Within ωB97M-V/SMD//B3LYP-D4, the reaction of the Ga2O3 model cluster Ga(OH)2(H2O)-OGa(OH)2(H2O) with HF2⁻ and NH4⁺ in water that breaks the Ga–O bond (with 3 extra waters treated explicitly, 1 mol L⁻¹ preassembled etchant, metal first coordinates the incoming group) (remark: this method missed its lab check; includes the metal's uptake of water; the metal may hold too few waters; forms with a further bridge, which can be much lower, were left out) is found to have an electronic energy of the reactant complex relative to the separated reactants of -94.9 kJ/mol, an electronic energy of the first transition state relative to the separated reactants (Ga-F forms) of -73.6 kJ/mol, an electronic energy of the first intermediate relative to the separated reactants (with the bond whole and a new group other than water on the metal) of -108.0 kJ/mol, an electronic energy of the second transition state relative to the separated reactants (Ga-F forms) of -92.3 kJ/mol, an electronic energy of the second intermediate relative to the separated reactants (with the bond whole and a new group other than water on the metal) of -137.8 kJ/mol and an electronic energy of the third transition state relative to the separated reactants (Ga-O breaks) of -99.8 kJ/mol.